Calculated properties

LuFeNSe (P4/mmm) by HSEsol (remark: not the ground state) -> theoretical band-gap energy 0.00 eV
AgAlSiTe₄ (I-4), +1.6% [001] uniaxial strain by LAK -> energy relative to the unstrained structure 0.690 meV/atom, longitudinal stress in uniaxial tension (+) or compression (−) 0.436 GPa
C6Cl2Sb2S4 (P21/c) by LDA -> theoretical band-gap energy 0.00 eV
RuAu7 (I4/mmm) by r2SCAN -> DOS within ~0.4 eV of EF 0.557 states/eV per atom, largest single-site spin moment (m_max) 1.758 μB
B2 barium sulfide, at a pressure of 1.5 GPa by GLLB-SC -> electron effective mass 0.39 m_0
C₁₄H₂₂Cl₂Cu₂N₄O₂ (P-1), at a pressure of 6 GPa by r²SCAN+D3(BJ) (remark: without LO-TO splitting) -> highest Γ-point phonon frequency 3326 cm⁻¹
ordered HgSe₀.₇₅Te₀.₂₅ (R3m), (0001) plane strained biaxially by +2% by PBEsol -> energy relative to the unstrained structure 6.011 meV/atom, direction-averaged in-plane stress σip (positive for tension) 1.582 GPa
SrGa₆ (P4/mmm) by HSE06 (remark: doubtful: it includes the strain energy of another functional's geometry) -> heat of formation -0.28 eV/atom
La2InSi2 (C2/m) by PET-OMAD-S (machine-learned potential) -> compression modulus 61 GPa
tantalum carbide (P-62m) by rev-vdW-DF2 -> DOS within ~0.2 eV of EF 0.642 states/eV per atom
Sr3PbS4 (P4/mmm), on the lattice of Sr3CaS4 by PBEsol -> θD^el 298.4 K
Cd₅SSeTe₃ (R3m), 7% unlike-species pairs, R3m ordering by r2SCAN -> mean atomic volume 31.9 Å³/atom
RbTl2TaSe4 (I-42m) by GAM -> lowest optical phonon frequency at Γ (imaginary shown as negative) 19.77 cm⁻¹
C₂I₄O₂Pt₂ (C2/c) by r²SCAN+D3(BJ) -> unit cell dimension a 10.66 Å, cell parameter along the b axis 8.958 Å, c-axis lattice parameter 13.03 Å, D_calc 5.486 g/cm3, average nearest-neighbor distance 1.879 Å, lattice angle β of the conventional cell 111.8 °
Zr₂PtNi₃In₂ (P-4m2) by vdW-DF3-opt1 -> DOS within ~0.2 eV of EF 0.728 states/eV per atom
Fe₂Ni₇ (P-62m), (10-10) plane strained biaxially by -2.4% by PET-OMat-S (machine-learned potential) -> mean atomic volume 10.7 Å³/atom